We ran r2SCAN+rVV10 shifted to the HSE06 gap on RbOsH2Cl8 in P-1 and found that its refractive index at 589 nm in a direction 41° from the b axis is 2.16, its n (λ = 589 nm, E at 35° to c) is 2.23 and its index of refraction at 589 nm along a principal axis tilted 20° from a is 2.36.

We ran r2SCAN+U shifted to the HSE06 gap on Ca2TaVO6 in P-1 and found that its index of refraction at 589 nm along a principal axis tilted 28° from a is 2.14, its refractive index at 589 nm in a direction 28° from the b axis is 2.15 and its n (E ∥ c, λ = 589 nm) is 2.49.

We ran r2SCAN shifted to the HSE06 gap on CdPuO6H2 in P1 and found that its refractive index at 589 nm in a direction 61° from the b axis is 1.91, its refractive index at 589 nm in a direction 29° from the b axis is 2.27 and its n (λ = 589 nm, E at 37° to c) is 2.36.

When Rb3AgP2O8 in P-1 is calculated with r2SCAN shifted to the HSE06 gap, the refractive index at 589 nm in a direction 23° from the b axis is 1.60, the index of refraction at 589 nm along a principal axis tilted 42° from a is 2.31 and the index of refraction at 589 nm along a principal axis tilted 48° from a is 2.99.

We ran r2SCAN+rVV10 shifted to the HSE06 gap on Y2CClF in P3m1 and found that its index of refraction at 589 nm for light polarized perpendicular to the c-axis is 3.34 and its n (E ∥ c, λ = 589 nm) is 2.51.

We ran r2SCAN+rVV10 shifted to the HSE06 gap on ULaCa2S6 in R3 and found that its index of refraction at 589 nm for light polarized perpendicular to the c-axis is 2.43 and its n (E ∥ c, λ = 589 nm) is 2.44.

When Ti7HfBa8O24 in I4mm is calculated with r2SCAN shifted to the HSE06 gap, the index of refraction at 589 nm for light polarized perpendicular to the c-axis is 2.30 and the n (E ∥ c, λ = 589 nm) is 2.25.

When PuSr2Rb3O6 in C2/m is calculated with r2SCAN shifted to the HSE06 gap, the refractive index n for 589 nm light polarised normal to (001) is 1.81, the refractive index at 589 nm for light polarized along a is 1.86 and the refractive index n along [010] at λ = 589 nm is 1.86.

We ran r2SCAN+rVV10 shifted to the HSE06 gap on C14H12Cl2N2 in P21/c and found that its refractive index at 589 nm for light polarized along a is 1.76, its refractive index n along [010] at λ = 589 nm is 2.09 and its refractive index n for 589 nm light polarised normal to (001) is 2.38.

When SnZnCa2F8 in P2/m is calculated with r2SCAN shifted to the HSE06 gap, the index of refraction at 589 nm along a principal axis tilted 30° from a is 1.65, the n (λ = 589 nm, E at 35° to c) is 1.67 and the refractive index n along [010] at λ = 589 nm is 1.68.

When CaAs2O6 in P63/mcm is calculated with r2SCAN shifted to the HSE06 gap, the index of refraction at 589 nm for light polarized perpendicular to the c-axis is 1.84 and the n (E ∥ c, λ = 589 nm) is 1.79. In the lab, CaAs2O6 (P-31m) shows a refractive index of 1.635 (at 589 nm, greatest principal value).

We ran r2SCAN+rVV10 shifted to the HSE06 gap on U3AgK3S8 in R-3m and found that its index of refraction at 589 nm for light polarized perpendicular to the c-axis is 3.40 and its n (E ∥ c, λ = 589 nm) is 2.14.

We ran r2SCAN+rVV10 shifted to the HSE06 gap on AgKRbP in P21/m and found that its index of refraction at 589 nm along a principal axis tilted 37° from a is 2.51, its n (λ = 589 nm, E at 51° to c) is 3.05 and its refractive index n along [010] at λ = 589 nm is 3.51.

When C8H7N3O2 in P-1 is calculated with r2SCAN+rVV10 shifted to the HSE06 gap, the refractive index at 589 nm in a direction 33° from the b axis is 1.50, the index of refraction at 589 nm along a principal axis tilted 36° from a is 1.87 and the n (λ = 589 nm, E at 40° to c) is 2.19.

When Al2Ga2GeO8 in C2/m is calculated with r2SCAN shifted to the HSE06 gap, the index of refraction at 589 nm along a principal axis tilted 23° from a is 1.77, the n (λ = 589 nm, E at 12° to c) is 1.79 and the refractive index n along [010] at λ = 589 nm is 1.80.

When BeTl2Br4 in P21/m is calculated with r2SCAN+rVV10 shifted to the HSE06 gap, the refractive index n along [010] at λ = 589 nm is 2.13, the index of refraction at 589 nm along a principal axis tilted 5° from a is 2.15 and the RI at 589 nm (close to the ab-plane normal) is 2.17.

When FeOF in Pmc21 is calculated with r2SCAN+U shifted to the HSE06 gap, the refractive index at 589 nm for light polarized along a is 2.14, the refractive index n along [010] at λ = 589 nm is 2.03 and the n (E ∥ c, λ = 589 nm) is 2.03.

When Cr2BaTl2O8 in R-3m is calculated with r2SCAN shifted to the HSE06 gap, the index of refraction at 589 nm for light polarized perpendicular to the c-axis is 2.31 and the n (E ∥ c, λ = 589 nm) is 2.27.

We ran r2SCAN+rVV10 shifted to the HSE06 gap on TlLiO in R-3m and found that its index of refraction at 589 nm for light polarized perpendicular to the c-axis is 3.39 and its n (E ∥ c, λ = 589 nm) is 2.92.

We ran r2SCAN+rVV10 shifted to the HSE06 gap on difluorobenzene (C6H4F2) in P21/c and found that its principal refractive index at 589 nm (axis close to the bc-plane normal) is 1.56, its refractive index n along [010] at λ = 589 nm is 1.80 and its n (λ = 589 nm, E at 7° to c) is 1.88.

We ran r2SCAN+rVV10 shifted to the HSE06 gap on C4H12F2Ga2N2O8P2 in P-1 and found that its refractive index at 589 nm in a direction 29° from the b axis is 1.62, its n (λ = 589 nm, E at 7° to c) is 1.62 and its index of refraction at 589 nm along a principal axis tilted 25° from a is 1.63.

We ran r2SCAN+U+rVV10 shifted to the HSE06 gap on V2Br3Cl in C2/m and found that its refractive index at 589 nm normal to the bc plane is 1.93, its n (E ∥ c, λ = 589 nm) is 2.00 and its refractive index n along [010] at λ = 589 nm is 2.00.

When BaLa2O4 in C2/c is calculated with r2SCAN shifted to the HSE06 gap, the n (λ = 589 nm, E at 14° to c) is 1.95, the refractive index n along [010] at λ = 589 nm is 1.96 and the index of refraction at 589 nm along a principal axis tilted 14° from a is 1.97.

When RuSr2RbO5 in Immm is calculated with r2SCAN shifted to the HSE06 gap, the refractive index at 589 nm for light polarized along a is 2.49, the refractive index n along [010] at λ = 589 nm is 2.21 and the n (E ∥ c, λ = 589 nm) is 2.31.

When MnGaPaO5 in C2/c is calculated with r2SCAN+U shifted to the HSE06 gap, the refractive index n along [010] at λ = 589 nm is 2.18, the n (λ = 589 nm, E at 14° to c) is 2.24 and the index of refraction at 589 nm along a principal axis tilted 23° from a is 2.28.

We ran r2SCAN+rVV10 shifted to the HSE06 gap on Np3YTl4Se8 in R-3m and found that its index of refraction at 589 nm for light polarized perpendicular to the c-axis is 3.85 and its n (E ∥ c, λ = 589 nm) is 2.95.

We ran r2SCAN+rVV10 shifted to the HSE06 gap on Cs6OS2 in P21/c and found that its index of refraction at 589 nm along a principal axis tilted 10° from a is 2.10, its refractive index n along [010] at λ = 589 nm is 2.11 and its n (λ = 589 nm, E at 45° to c) is 2.12.

When Ba2GeTe3 in C2/c is calculated with r2SCAN+rVV10 shifted to the HSE06 gap, the refractive index n along [010] at λ = 589 nm is 2.93, the refractive index at 589 nm normal to the bc plane is 3.21 and the n (E ∥ c, λ = 589 nm) is 3.39.

When Sr3RhCmO6 in R-3c is calculated with r2SCAN shifted to the HSE06 gap, the index of refraction at 589 nm for light polarized perpendicular to the c-axis is 2.10 and the n (E ∥ c, λ = 589 nm) is 2.25.

When C5H4O4 in Cmcm is calculated with r2SCAN+rVV10 shifted to the HSE06 gap, the refractive index at 589 nm for light polarized along a is 1.78, the refractive index n along [010] at λ = 589 nm is 1.67 and the n (E ∥ c, λ = 589 nm) is 1.48.

When Cd4MgO5 in I-4 is calculated with r2SCAN shifted to the HSE06 gap, the index of refraction at 589 nm for light polarized perpendicular to the c-axis is 2.23 and the n (E ∥ c, λ = 589 nm) is 2.26.

When BiCaKCl6 in P-31c is calculated with r2SCAN+rVV10 shifted to the HSE06 gap, the index of refraction at 589 nm for light polarized perpendicular to the c-axis is 1.85 and the n (E ∥ c, λ = 589 nm) is 1.82.